According to PBEsol+DMFT, Fe5NiGa2 [I4/mmm] (-1% biaxial strain in the (100) plane) has a largest lasting moment of a d shell in the paramagnet of 1.866 μB and a largest instantaneous moment of a d shell of 2.363 μB.
At the PBEsol+DMFT level, Ru5Al2 [#166] shows a largest lasting moment of a d shell in the paramagnet of 0.941 μB and a largest instantaneous moment of a d shell of 1.784 μB.
At the PBEsol+DMFT level, Sr2TiRuO6 [#87] (at 5 GPa) shows a largest lasting moment of a d shell in the paramagnet of 1.530 μB and a largest instantaneous moment of a d shell of 1.973 μB.
According to PBEsol+DMFT, chromium ditelluride (CrTe2) [#205] has a largest lasting moment of a d shell in the paramagnet of 3.862 μB and a largest instantaneous moment of a d shell of 4.022 μB.
According to PBEsol+DMFT, BaSrCu3O5 [#38] (-2% biaxial strain in the (001) plane) has a largest lasting moment of a d shell in the paramagnet of 0.341 μB, a largest instantaneous moment of a d shell of 0.906 μB and a mass enhancement of the quasiparticles of 2.801.
According to PBEsol+DMFT, Ta2NbAsN2 [#38] has a largest lasting moment of a d shell in the paramagnet of 0.020 μB, a largest instantaneous moment of a d shell of 1.631 μB and a mass enhancement of the quasiparticles of 1.042.
At the PBEsol+DMFT level, CrAu5 [#10] (remark: not the ground state) shows a largest lasting moment of a d shell in the paramagnet of 4.481 μB and a largest instantaneous moment of a d shell of 4.543 μB.
At the PBEsol+DMFT level, SrPdP [I41md] (-1% uniaxial strain along [100]) shows a largest lasting moment of a d shell in the paramagnet of 0.026 μB, a largest instantaneous moment of a d shell of 0.668 μB and a mass enhancement of the quasiparticles of 1.017.
According to PBEsol+DMFT, Ti3Sn [#221] has a largest lasting moment of a d shell in the paramagnet of 0.374 μB, a largest instantaneous moment of a d shell of 1.700 μB and a mass enhancement of the quasiparticles of 1.350.
At the PBEsol+DMFT level, CoPt2Cu [Pmmm] shows a largest lasting moment of a d shell in the paramagnet of 1.423 μB, a largest instantaneous moment of a d shell of 1.824 μB and a mass enhancement of the quasiparticles of 2.578.
According to PBEsol+DMFT, TiNb3C2 [#156] has a largest lasting moment of a d shell in the paramagnet of 0.092 μB, a largest instantaneous moment of a d shell of 1.696 μB and a mass enhancement of the quasiparticles of 1.092.
According to PBEsol+DMFT, CdVO3 [#63] has a largest lasting moment of a d shell in the paramagnet of 1.011 μB and a largest instantaneous moment of a d shell of 1.590 μB.
According to PBEsol+DMFT, WRu2Ni [#123] has a largest lasting moment of a d shell in the paramagnet of 0.088 μB, a largest instantaneous moment of a d shell of 1.527 μB and a mass enhancement of the quasiparticles of 1.214.
According to PBEsol+DMFT, MnSiO3 [Pmma] (remark: not the ground state) has a largest lasting moment of a d shell in the paramagnet of 4.831 μB and a largest instantaneous moment of a d shell of 4.848 μB.
At the PBEsol+DMFT level, RhGe2 [#58] shows a largest lasting moment of a d shell in the paramagnet of 0.000 μB, a largest instantaneous moment of a d shell of 1.173 μB and a mass enhancement of the quasiparticles of 1.028.
According to PBEsol+DMFT, TaRuAs [F-43m] has a largest lasting moment of a d shell in the paramagnet of 0.000 μB and a largest instantaneous moment of a d shell of 1.451 μB.